Calculated properties

AlCuCe [P-62m, #189] was studied in HSE06 hybrid DFT, where its net moment equals 0.38 μB/atom.
Within r2SCAN meta-GGA, the (010) surface of AcBr2I [Cmcm] (12.2 Å film) is found to have an electron affinity of 3.35 eV.
Within DFT (PBEsol), MoW12Ta3 [C2/m, #12] is found to have a density of states within about 0.4 eV of the Fermi level of 0.410 states/eV per atom.
IrFe3Sc2 [P6_3/mmc, #194] was studied in r²SCAN+rVV10 (remark: doubtful: the run may have ended in a false, metastable or unconverged electronic or spin state), where its density of states within about 0.4 eV of the Fermi level equals 0.832 states/eV per atom and its largest spin moment on one atom equals 2.623 μB.
Within HSE06 hybrid DFT, the (010) surface plane of IrB [Pnma, #62] (7.7 Å film) is found to have a calculated band gap of 0.00 eV.
Within r2SCAN meta-GGA, the (010) surface plane of Sc6PAs5 [C2/m, #12] (11.4 Å film) is found to have a surface energy of 1.45 J/m2.
Phosphorus at the tellurium position (P_Te) in Bi3Pt2Te [P-3, #147] (1 in 6) was studied in BEEF-vdW (remark: doubtful), where its density of states within about 0.4 eV of the Fermi level equals 0.522 states/eV per atom.
Pb8Se3S3Te2 [F222, #22] was studied in r2SCAN meta-GGA, where its energy of formation equals -0.60 eV/atom.
C substituting for O (site 1 of 4) in BaNb7O9 [P4/mmm] (1 in 18) was studied in r²SCAN+rVV10, where its substitution energy equals 6.03 eV.
A neutral tellurium antisite on the tin site (Te_Sn) in SnPbTe2 [R3m, #160] (28-atom cell, from the pure elements) was studied in PET-OMat-S (machine-learned potential), where its defect formation energy equals 1.33 eV.
V3TiO6 [R3, #146] was studied in r2SCAN meta-GGA, where its density equals 4.814 g/cm³, its mean distance to the nearest neighbour equals 1.968 Å, its lattice constant a equals 5.021 Å, its lattice constant c equals 14.06 Å, its mean distance from V to its 6 nearest neighbours equals 2.042 Å and its mean distance from Ti to its 6 nearest neighbours equals 2.008 Å.
Hg substituting for In in Pd2ZnIn [P4/mmm] (1 in 8) was studied in DFT (PBEsol), where its substitution energy equals 0.40 eV.